With DD-r2SCAN, we obtain for Te on As's site next to a vacancy of Ga in zinc-blende GaAs (F-43m) (net spin 2 μB at charge 0 and 1 μB at charge -1) (remark: such values missed their lab check) a vertical optical emission energy, conduction band to defect, charge 0 before capture of 0.85 eV and a vertical hole photoionization energy of the defect in charge state 0 of 0.50 eV.
With HISS, we obtain for the Sc_{Al}–Va_{Al} center in aluminum nitride AlN (net spin 1 μB at charge -2 and 0 μB at charge -3, in a metastable form at charge -2) (remark: such values missed their lab check) a vertical optical emission energy, conduction band to defect, charge -2 before capture of 2.40 eV, a vertical defect-to-conduction-band transition energy, initial charge -3 of 4.26 eV, a vertical luminescence energy for valence-band hole capture, initial defect charge -3 of 2.36 eV and a vertical hole photoionization energy of the defect in charge state -2 of 4.22 eV.
Calculations on the C_{Si}–Ti_{Si} center in β-Si3N4 (net spin 0 μB at charge -2 and 1 μB at charge -3, in a metastable form at charge -2) with HISS (remark: it has rearranged away from the named sites; such values missed their lab check) yield a vertical optical emission energy, conduction band to defect, charge -2 before capture of 1.22 eV, a vertical defect-to-conduction-band transition energy, initial charge -3 of 2.78 eV, a vertical luminescence energy for valence-band hole capture, initial defect charge -3 of 3.84 eV and a vertical hole photoionization energy of the defect in charge state -2 of 5.40 eV.
With HSE06, we obtain for Ga on Si's site next to a vacancy of Ge in zinc-blende SiGe (F-43m) (an ordered alloy, net spin 1 μB at charge 0 and 2 μB at charge -1) (remark: the same atoms are lower as another defect; the spin is unsure; such energies were too low in their lab check) a vertical optical emission energy, conduction band to defect, charge 0 before capture of 0.45 eV, a vertical defect-to-conduction-band transition energy, initial charge -1 of 0.80 eV, a vertical luminescence energy for valence-band hole capture, initial defect charge -1 of 0.29 eV and a vertical hole photoionization energy of the defect in charge state 0 of 0.64 eV.
With HISS, we obtain for the point defect C_{i} in 3C-SiC (#216) (net spin 0 μB at charge +2 and 1 μB at charge +1) (remark: such values missed their lab check) a vertical optical emission energy, conduction band to defect, charge +2 before capture of 0.91 eV, a vertical defect-to-conduction-band transition energy, initial charge +1 of 2.14 eV, a vertical luminescence energy for valence-band hole capture, initial defect charge +1 of 0.62 eV and a vertical hole photoionization energy of the defect in charge state +2 of 1.84 eV.
With HSE06, we obtain for the Fe_{Ga}–Va_{Ga} center in gallium nitride GaN (net spin 5 μB at charge -1 and 6 μB at charge -2) (remark: may be a broken-symmetry spin state; the spin is unsure; such energies were too low in their lab check) a vertical optical emission energy, conduction band to defect, charge -1 before capture of 0.92 eV, a vertical defect-to-conduction-band transition energy, initial charge -2 of 1.85 eV, a vertical luminescence energy for valence-band hole capture, initial defect charge -2 of 1.36 eV and a vertical hole photoionization energy of the defect in charge state -1 of 2.29 eV.
Calculations on the Va_{O}–H_{i} center in ordered Hf0.5Zr0.5O2 (#7) (on the O site with 2 Hf + 1 Zr neighbours at a mean 2.11 Å, net spin 0 μB at charge +3 and 1 μB at charge +2) with DD-r2SCAN (remark: one charge is never the lowest (negative U); the pair isn't bound at some charges; the host also self-traps holes; such values missed their lab check) yield a vertical luminescence energy for valence-band hole capture, initial defect charge +2 of 2.84 eV and a vertical hole photoionization energy of the defect in charge state +3 of 5.29 eV.
With HISS, we obtain for the point defect Os_{Ga} in beta-Ga2O3 (on the Ga site with 6 O neighbours at a mean 2.00 Å, net spin 2 μB at charge +1 and 1 μB at charge 0) (remark: such values missed their lab check) a vertical optical emission energy, conduction band to defect, charge +1 before capture of 0.56 eV and a vertical defect-to-conduction-band transition energy, initial charge 0 of 2.34 eV.
With HISS, we obtain for the Va_{O}–Va_{O} center in monoclinic HfO2 (on the O site with 4 Hf neighbours at a mean 2.20 Å and the O site with 4 Hf neighbours at a mean 2.20 Å, net spin 1 μB at charge -1 and 0 μB at charge -2) (remark: the spin is unsure; the host also self-traps holes; such values missed their lab check) a vertical luminescence energy for valence-band hole capture, initial defect charge -2 of 5.39 eV.
Calculations on the point defect Sb_{Zn} in zinc telluride ZnTe (net spin 1 μB at charge +2 and 0 μB at charge +1) with HSE06 (remark: such energies were too low in their lab check) yield a vertical optical emission energy, conduction band to defect, charge +2 before capture of 1.94 eV and a vertical hole photoionization energy of the defect in charge state +2 of 0.31 eV.
Calculations on Cu on Zn's site in zinc-blende ZnSe (F-43m) (net spin 1 μB at charge 0 and 0 μB at charge -1) with DD-r2SCAN (remark: such values missed their lab check) yield a vertical optical emission energy, conduction band to defect, charge 0 before capture of 1.74 eV, a vertical defect-to-conduction-band transition energy, initial charge -1 of 2.14 eV, a vertical luminescence energy for valence-band hole capture, initial defect charge -1 of 0.67 eV and a vertical hole photoionization energy of the defect in charge state 0 of 1.07 eV.
Calculations on the point defect Ir_{Sn} in rutile SnO2 (#136) (net spin 1 μB at charge +2 and 2 μB at charge +1) with r2SCAN (remark: one charge would lose its carrier to a band; such energies were too low in their lab check) yield a vertical optical emission energy, conduction band to defect, charge +2 before capture of 1.35 eV and a vertical hole photoionization energy of the defect in charge state +2 of 0.43 eV.
With HSE06, we obtain for the point defect Te_{O} in bixbyite In2O3 (net spin 1 μB at charge +5 and 0 μB at charge +4) (remark: one charge is never the lowest (negative U); it has rearranged away from the named sites; an unsure charge correction; such energies were too low in their lab check) a vertical optical emission energy, conduction band to defect, charge +5 before capture of 1.10 eV.
With r2SCAN, we obtain for the point defect Sn_{Y} in C-type Y2O3 (on the Y site with 6 O neighbours at a mean 2.28 Å, net spin 1 μB at charge 0 and 0 μB at charge -1) (remark: one charge is never the lowest (negative U); the host also self-traps holes; such energies were too low in their lab check) a vertical luminescence energy for valence-band hole capture, initial defect charge -1 of 1.55 eV and a vertical hole photoionization energy of the defect in charge state 0 of 4.15 eV.
With HISS, we obtain for the point defect Sn_{La} in A-type La2O3 (net spin 1 μB at charge 0 and 0 μB at charge -1) (remark: one charge is never the lowest (negative U); the host also self-traps holes; such values missed their lab check) a vertical luminescence energy for valence-band hole capture, initial defect charge -1 of 1.90 eV and a vertical hole photoionization energy of the defect in charge state 0 of 4.70 eV.
With r2SCAN, we obtain for the point defect Fe_{Hf} in HfSiO4 (#141) (net spin 6 μB at charge 0 and 5 μB at charge -1) (remark: the spin is unsure; such energies were too low in their lab check) a vertical optical emission energy, conduction band to defect, charge 0 before capture of 5.51 eV and a vertical hole photoionization energy of the defect in charge state 0 of 0.48 eV.
Calculations on the point defect Ge_{B} in cubic BAs (net spin 0 μB at charge +1 and 1 μB at charge 0) with DD-r2SCAN (remark: such values missed their lab check) yield a vertical optical emission energy, conduction band to defect, charge +1 before capture of 0.06 eV, a vertical defect-to-conduction-band transition energy, initial charge 0 of 0.11 eV, a vertical luminescence energy for valence-band hole capture, initial defect charge 0 of 1.77 eV and a vertical hole photoionization energy of the defect in charge state +1 of 1.82 eV.
Calculations on the Mg_{Zn}–Zn_{Ga} center in indium gallium zinc oxide InGaZnO4 (#10) (with its cations ordered, net spin 1 μB at charge 0 and 0 μB at charge -1) with HSE06 (remark: such energies were too low in their lab check) yield a vertical optical emission energy, conduction band to defect, charge 0 before capture of 1.31 eV and a vertical hole photoionization energy of the defect in charge state 0 of 1.71 eV.
With HSE06, we obtain for the point defect Pd_{Ti} in rutile TiO2 (net spin 1 μB at charge -1 and 2 μB at charge -2) (remark: a lower electronic state was found; depends on the cell's size; the host also self-traps holes; such energies were too low in their lab check) a vertical luminescence energy for valence-band hole capture, initial defect charge -2 of 0.92 eV and a vertical hole photoionization energy of the defect in charge state -1 of 3.25 eV.
With DD-r2SCAN, we obtain for the C_{O}–P_{Si} center in alpha-quartz SiO2 (#154) (net spin 1 μB at charge +2 and 2 μB at charge +1, in a metastable form at charge +1) (remark: one charge is never the lowest (negative U); it has rearranged away from the named sites; the pair isn't bound at some charges; such values missed their lab check) a vertical optical emission energy, conduction band to defect, charge +2 before capture of 2.22 eV, a vertical defect-to-conduction-band transition energy, initial charge +1 of 7.79 eV, a vertical luminescence energy for valence-band hole capture, initial defect charge +1 of 2.80 eV and a vertical hole photoionization energy of the defect in charge state +2 of 8.37 eV.
With DD-r2SCAN, we obtain for the Ge_{Si}–Pt_{Si} center in Si (net spin 0 μB at charge +2 and 1 μB at charge +1) (remark: the pair isn't bound at some charges; such values missed their lab check) a vertical optical emission energy, conduction band to defect, charge +2 before capture of 0.97 eV and a vertical hole photoionization energy of the defect in charge state +2 of 0.18 eV.
Calculations on In on P's site in zinc-blende InP (F-43m) (net spin 2 μB at charge 0 and 1 μB at charge -1) with HISS (remark: such values missed their lab check) yield a vertical optical emission energy, conduction band to defect, charge 0 before capture of 0.29 eV, a vertical defect-to-conduction-band transition energy, initial charge -1 of 0.84 eV, a vertical luminescence energy for valence-band hole capture, initial defect charge -1 of 0.89 eV and a vertical hole photoionization energy of the defect in charge state 0 of 1.44 eV.
With HISS, we obtain for the point defect Cu_{Mg} in magnesium oxide MgO (net spin 1 μB at charge 0 and 0 μB at charge -1) (remark: such values missed their lab check) a vertical optical emission energy, conduction band to defect, charge 0 before capture of 1.90 eV, a vertical defect-to-conduction-band transition energy, initial charge -1 of 4.92 eV, a vertical luminescence energy for valence-band hole capture, initial defect charge -1 of 2.89 eV and a vertical hole photoionization energy of the defect in charge state 0 of 5.91 eV.
Calculations on the point defect As_{O} in zinc oxide ZnO (net spin 1 μB at charge +4 and 0 μB at charge +3) with r2SCAN (remark: it has rearranged away from the named sites; one charge is never the lowest (negative U); the same atoms are lower as another defect; an unsure charge correction; one charge would lose its carrier to a band; such energies were too low in their lab check) yield a vertical optical emission energy, conduction band to defect, charge +4 before capture of 0.76 eV and a vertical hole photoionization energy of the defect in charge state +4 of 0.50 eV.
With r2SCAN, we obtain for the point defect Cu_{Ga} in gallium phosphide GaP (net spin 1 μB at charge -1 and 0 μB at charge -2) (remark: such energies were too low in their lab check) a vertical optical emission energy, conduction band to defect, charge -1 before capture of 1.09 eV, a vertical defect-to-conduction-band transition energy, initial charge -2 of 1.29 eV, a vertical luminescence energy for valence-band hole capture, initial defect charge -2 of 0.56 eV and a vertical hole photoionization energy of the defect in charge state -1 of 0.76 eV.
With HISS, we obtain for the point defect Mo_{Ti} in tetragonal SrTiO3 (net spin 0 μB at charge +2 and 1 μB at charge +1) (remark: depends on the cell's size; may include a distortion of the host itself; such values missed their lab check) a vertical optical emission energy, conduction band to defect, charge +2 before capture of 0.25 eV, a vertical defect-to-conduction-band transition energy, initial charge +1 of 2.44 eV, a vertical luminescence energy for valence-band hole capture, initial defect charge +1 of 1.61 eV and a vertical hole photoionization energy of the defect in charge state +2 of 3.81 eV.
With HSE06, we obtain for the point defect Sb_{Zr} in monoclinic ZrO2 (net spin 0 μB at charge +1 and 1 μB at charge 0) (remark: one charge is never the lowest (negative U); such energies were too low in their lab check) a vertical optical emission energy, conduction band to defect, charge +1 before capture of 0.33 eV and a vertical defect-to-conduction-band transition energy, initial charge 0 of 3.21 eV.
Calculations on the point defect Ag_{i} in corundum (Al2O3) (net spin 1 μB at charge +2 and 0 μB at charge +1) with r2SCAN (remark: the same atoms are lower as another defect; such energies were too low in their lab check) yield a vertical optical emission energy, conduction band to defect, charge +2 before capture of 4.60 eV, a vertical defect-to-conduction-band transition energy, initial charge +1 of 6.96 eV, a vertical luminescence energy for valence-band hole capture, initial defect charge +1 of 0.19 eV and a vertical hole photoionization energy of the defect in charge state +2 of 2.55 eV.
Calculations on the point defect Ag_{Ge} in rutile GeO2 (net spin 0 μB at charge +1 and 1 μB at charge 0, in a metastable form at charge +1) with HSE06 (remark: such energies were too low in their lab check) yield a vertical optical emission energy, conduction band to defect, charge +1 before capture of 2.05 eV and a vertical hole photoionization energy of the defect in charge state +1 of 1.73 eV.